According to r²SCAN+rVV10, monoclinic ScVWO<sub>7</sub> [P2<sub>1</sub>/c, no. 14] has a net moment of 0.00 μB/atom.
According to DFT-r2SCAN, triclinic Ba<sub>2</sub>Y<sub>2</sub>S<sub>5</sub> [P-1, no. 2] has an energy of formation of -2.36 eV/atom.
At the DFT-HSE06 level, orthorhombic Li<sub>2</sub>FeP<sub>4</sub>O<sub>12</sub> [Pnna, no. 52] (remark: the magnetic order is undecided) shows a net moment of 0.00 μB/atom.
According to DFT-r2SCAN, V2RuAg [P4/mmm] has a largest atomic moment of 1.66 μB, a magnetisation of 0.00 T, a size of the spin polarisation at Fermi level of 0.00 % and a lead of parallel spins over the best other order of -17 meV per magnetic atom.
According to r²SCAN+rVV10, the (010) surface of monoclinic MnV<sub>4</sub>Te<sub>4</sub> [Cm, no. 8] has a surface energy of 1.27 J/m2.
According to r²SCAN+rVV10, rhombohedral Pb<sub>2</sub>PoS [R-3m, no. 166] has a volume of 31.2 Å³/atom.
According to r²SCAN+rVV10, tetragonal ordered InAs<sub>0.8</sub>P<sub>0.2</sub> [P-4m2, no. 115] has a net moment of 0.00 μB/atom.
At the r²SCAN+rVV10 level, triclinic MnCu<sub>4</sub>C<sub>2</sub>S<sub>2</sub> [P-1, no. 2] (remark: the magnetic order is undecided) shows a largest atomic moment of 4.07 μB, a magnetisation of 0.00 T, a size of the spin polarisation at Fermi level of 0.00 % and a lead of parallel spins over the best other order of -31 meV per magnetic atom.
At the DFT-HSE06 level, α-lanthanum metaborate shows a calculated least direct gap of 7.41 eV.
At the r²SCAN+DMFT at 600 K level, monoclinic La<sub>5</sub>V<sub>2</sub>O<sub>12</sub> [C2, no. 5] shows a magnetic ions' share of the states at the poorer edge of the gap by DMFT, taken as 0 if there is no gap or a wide band sets it of 27 %.
At the r²SCAN+rVV10 level, orthorhombic PtIrBr<sub>7</sub> [C222, no. 21] shows a net moment of 0.00 μB/atom.
At the r²SCAN+U level, orthorhombic Cu<sub>2</sub>Zn<sub>2</sub>O<sub>3</sub> [Amm2, no. 38] (without spin polarization) shows a volume of 12.4 Å³/atom.
According to DFT-r2SCAN, triclinic AgSiF6 [P-1, triclinic] has an energy to give off F2 of 2.73 eV per molecule and a mass that the first step gives off as F2 of 7.6 %.
According to DFT-r2SCAN, trigonal Li<sub>8</sub>LuScTi<sub>4</sub>Te<sub>13</sub> [P3m1, no. 156] (remark: the magnetic order is undecided) has a net moment of 0.15 μB/atom.
At the r²SCAN+rVV10 level, monoclinic BiCu<sub>4</sub>O<sub>3</sub> [P2<sub>1</sub>/c, no. 14] shows a net moment of 0.00 μB/atom.
At the DFT-r2SCAN level, MgMoCo [Imma] shows a density of 6.43 g/cm³, an energy above competing phases of 337 meV/atom, a cohesive energy of 3.69 eV/atom and a states at Fermi level of 0.67 per eV per atom.
According to r²SCAN+rVV10, triclinic ZnPdScF<sub>7</sub> [P-1, no. 2] has a volume of 12.6 Å³/atom.
According to DFT-r2SCAN, tetragonal La<sub>3</sub>Mn<sub>2</sub>PN<sub>4</sub> [P4/mmm, no. 123] has a shear modulus of 74 GPa and a Young's modulus of 185 GPa.
According to DFT-r2SCAN, monoclinic Ba<sub>2</sub>Sb<sub>2</sub>Te<sub>5</sub> [P2<sub>1</sub>/c, no. 14] has a density of 5.55 g/cm³, an energy above competing phases of 9 meV/atom and a cohesive energy of 3.28 eV/atom.
At the r²SCAN+rVV10 level, tetragonal germanium arsenide [I4mm, no. 107] (without spin polarization) shows an energy of formation of 0.06 eV/atom.
At the DFT-r2SCAN level, triclinic In<sub>2</sub>TaO<sub>5</sub> [P-1, no. 2] shows a density of 7.58 g/cm³, an energy above competing phases of 41 meV/atom and a cohesive energy of 5.69 eV/atom.
At the r²SCAN+rVV10 level, triclinic MnSb<sub>2</sub>Se<sub>5</sub> [P-1, no. 2] shows a volume of 26.3 Å³/atom.
At the DFT-r2SCAN level, rhombohedral Y<sub>2</sub>SnSe<sub>4</sub> [R-3m, no. 166] shows an energy of formation of -1.60 eV/atom.
According to DFT-r2SCAN, RbV2F6 [Imma] has a density of 3.56 g/cm³, an energy above competing phases of -19 meV/atom, a cohesive energy of 4.92 eV/atom and a states at Fermi level of 0.21 per eV per atom.